formula, space group, case, theory, remark, result
YNi2In, "P63/mmc, hexagonal", -, GGA-PBEsol, -, "near-Fermi-level density of states (DOS, window half-width ≈ 0.2 eV) 0.701 states/eV per atom; modulus of rigidity (Hill average) 40.29 GPa; E_VRH 107.4 GPa; elastic tensor component C11 173.8 GPa; elastic tensor component C12 102.0 GPa; elastic tensor component C13 75.76 GPa"
T′-phase La2CuO4, -, -0.75% (100) biaxial strain, r2SCAN+SOC, -, "near-Fermi-level density of states (DOS, window half-width ≈ 0.2 eV) 0.110 states/eV per atom; E_strained − E_unstrained 0.953 meV per atom; mean in-plane stress (negative in compression) -1.599 GPa"
HfRu2As2, "I4/mmm, tetragonal", keeping the HfRu2P2 lattice, MS-PBEl, -, "near-Fermi-level density of states (DOS, window half-width ≈ 0.2 eV) 0.325 states/eV per atom"
Mg2InN, "R-3m, rhombohedral", -, DFT-LDA, -, "near-Fermi-level density of states (DOS, window half-width ≈ 0.2 eV) 0.251 states/eV per atom; avg. Fermi velocity vF 5.978 10⁵ m/s"
TiCr2, "Fd-3m, cubic", -, HSEsol, -, "near-Fermi-level density of states (DOS, window half-width ≈ 0.2 eV) 0.327 states/eV per atom"
Sc3Ni2Hg, "P4/mmm, tetragonal", -, GGA-PBEsol, -, "near-Fermi-level density of states (DOS, window half-width ≈ 0.2 eV) 0.687 states/eV per atom; modulus of rigidity (Hill average) 45.07 GPa; E_VRH 118.5 GPa; elastic tensor component C11 172.7 GPa; elastic tensor component C12 65.21 GPa; elastic tensor component C13 84.27 GPa"
YZn2Ge, "P4/mmm, tetragonal", +0.8% (001) biaxial strain, SCAN+rVV10, -, "near-Fermi-level density of states (DOS, window half-width ≈ 0.2 eV) 0.268 states/eV per atom; avg. Fermi velocity vF 9.674 10⁵ m/s; E_strained − E_unstrained 1.226 meV per atom; mean in-plane stress (negative in compression) 1.462 GPa"
MgRhPdGa, "F-43m, cubic", -, DFT-LDA, -, "near-Fermi-level density of states (DOS, window half-width ≈ 0.2 eV) 0.430 states/eV per atom; avg. Fermi velocity vF 5.179 10⁵ m/s"
VMnGa, I4mm, -, LDA (VWN), -, "near-Fermi-level density of states (DOS, window half-width ≈ 0.2 eV) 1.057 states/eV per atom; avg. Fermi velocity vF 2.072 10⁵ m/s"
ZrRhPtPd, "Pmmm, orthorhombic", -, mBEEF, -, "near-Fermi-level density of states (DOS, window half-width ≈ 0.2 eV) 0.708 states/eV per atom; avg. Fermi velocity vF 3.502 10⁵ m/s"
TiRhCuGa, F-43m, on the lattice of TiRhCuSn, r²SCAN, -, "near-Fermi-level density of states (DOS, window half-width ≈ 0.2 eV) 0.808 states/eV per atom; avg. Fermi velocity vF 2.930 10⁵ m/s; largest local magnetic moment (spin contribution) 0.000 Bohr magnetons"
Y2SiSe, P4/mmm, -, HSEsol, -, "near-Fermi-level density of states (DOS, window half-width ≈ 0.2 eV) 0.155 states/eV per atom; avg. Fermi velocity vF 6.756 10⁵ m/s; modulus of rigidity (Hill average) 50.48 GPa; E_VRH 125.3 GPa; elastic tensor component C11 133.1 GPa; elastic tensor component C12 79.98 GPa"
W7Ir, C2/m, -, r2SCAN+SOC, -, "near-Fermi-level density of states (DOS, window half-width ≈ 0.2 eV) 0.683 states/eV per atom"
Si4CGe3, P-4m2, -, r2SCAN+rVV10+SOC, -, "near-Fermi-level density of states (DOS, window half-width ≈ 0.2 eV) 0.033 states/eV per atom"
ZnNiP, "I4/mmm, tetragonal", -, DFT-LDA, -, "near-Fermi-level density of states (DOS, window half-width ≈ 0.2 eV) 0.229 states/eV per atom"
FeRhPt4, "Amm2, orthorhombic", -, WC, -, "near-Fermi-level density of states (DOS, window half-width ≈ 0.2 eV) 1.233 states/eV per atom; spin polarization near the Fermi level 16.98 %; largest local magnetic moment (spin contribution) 3.141 Bohr magnetons"
LuAl2Si2, "P-3m1, trigonal", -1.6% (0001) biaxial strain, mBEEF, -, "near-Fermi-level density of states (DOS, window half-width ≈ 0.2 eV) 0.286 states/eV per atom; E_strained − E_unstrained 3.478 meV per atom; mean in-plane stress (negative in compression) -2.138 GPa"
In5N2PAs2, "R3m, rhombohedral", -, HSEsol, -, "near-Fermi-level density of states (DOS, window half-width ≈ 0.2 eV) 0.085 states/eV per atom"
LaAg2Al2, "I4/mmm, tetragonal", -, SCAN+rVV10, -, "near-Fermi-level density of states (DOS, window half-width ≈ 0.2 eV) 0.569 states/eV per atom"
Y3PdZn2, "P-3m1, trigonal", -, r2SCAN+SOC, -, "near-Fermi-level density of states (DOS, window half-width ≈ 0.2 eV) 0.515 states/eV per atom"
Au3Li, "P4/mmm, tetragonal", -, r2SCAN+SOC, -, "near-Fermi-level density of states (DOS, window half-width ≈ 0.2 eV) 0.258 states/eV per atom"
RhZn2In, I-4m2, -, SCAN, -, "near-Fermi-level density of states (DOS, window half-width ≈ 0.2 eV) 0.288 states/eV per atom; avg. Fermi velocity vF 7.118 10⁵ m/s"
Fe5Ni, "P4/mmm, tetragonal", uniaxial strain ∥ [001]: +1.5%, HSE, not the ground state, "near-Fermi-level density of states (DOS, window half-width ≈ 0.2 eV) 0.392 states/eV per atom; spin polarization near the Fermi level -39.74 %; largest local magnetic moment (spin contribution) 3.234 Bohr magnetons; E_strained − E_unstrained 1.408 meV per atom; tension-positive uniaxial stress 2.282 GPa"
VCu, "Pmma, orthorhombic", -, MS-B86bl, -, "near-Fermi-level density of states (DOS, window half-width ≈ 0.2 eV) 0.731 states/eV per atom; avg. Fermi velocity vF 3.545 10⁵ m/s"
BaLa3Pd, "I4mm, tetragonal", keeping the BaSr3Pd lattice, r²SCAN, -, "near-Fermi-level density of states (DOS, window half-width ≈ 0.2 eV) 2.153 states/eV per atom"
AlTiPt6, "P4/mmm, tetragonal", -, HSE, -, "near-Fermi-level density of states (DOS, window half-width ≈ 0.2 eV) 0.408 states/eV per atom"
SrPtZn2, "R-3m, rhombohedral", -, r2SCAN+SOC, -, "near-Fermi-level density of states (DOS, window half-width ≈ 0.2 eV) 0.448 states/eV per atom; avg. Fermi velocity vF 5.890 10⁵ m/s"
ZnHf4InC2, P-6m2, on the lattice of MgHf4InC2, HISS, -, "near-Fermi-level density of states (DOS, window half-width ≈ 0.2 eV) 0.307 states/eV per atom"
CoSi, "R-3m, rhombohedral", -, HSE12s, -, "near-Fermi-level density of states (DOS, window half-width ≈ 0.2 eV) 0.369 states/eV per atom; avg. Fermi velocity vF 6.430 10⁵ m/s"
LaAuCo2, "R3m, rhombohedral", -, GGA-PBEsol, -, "near-Fermi-level density of states (DOS, window half-width ≈ 0.2 eV) 0.683 states/eV per atom; avg. Fermi velocity vF 2.589 10⁵ m/s; spin polarization near the Fermi level -31.10 %; modulus of rigidity (Hill average) 33.22 GPa; E_VRH 89.83 GPa; elastic tensor component C11 166.6 GPa"
MoRu5Al4, "P4/mmm, tetragonal", -, r²SCAN, -, "near-Fermi-level density of states (DOS, window half-width ≈ 0.2 eV) 0.721 states/eV per atom"
MgFeO2, P4/mmm, -, BLYP, -, "near-Fermi-level density of states (DOS, window half-width ≈ 0.2 eV) 0.650 states/eV per atom; avg. Fermi velocity vF 1.920 10⁵ m/s; spin polarization near the Fermi level -95.81 %; largest local magnetic moment (spin contribution) 3.573 Bohr magnetons"